r²SCAN+rVV10 on rescaled PBEsol geometries run on Cu [Fm-3m, #225], atomic H_ads on the (100) face, H adsorbed at the step and coordinated to 2 Cu in the edge row and 2 Cu in the terrace, on unreconstructed stepped (9 -1 1) with 11.4 Å terraces and steps parallel to [011], one H every 7.6 Å along the step (remark: not checked against measurements) finished: energy relative to its best terrace site = 0.07 eV
RPBE on rescaled PBEsol geometries run on Ru [P63/mmc, #194], atomic C_ads on the (0001) face, unreconstructed vicinal (01-19) surface with alternating A and B steps, mean terrace width 10.5 Å, C in an hcp site at the close-packed B step (triangular microfacet), bound to 2 terrace and 1 step-foot Ru atoms, one C per 8.1 Å of step length (remark: not checked against measurements) finished: energy relative to its best terrace site = 0.34 eV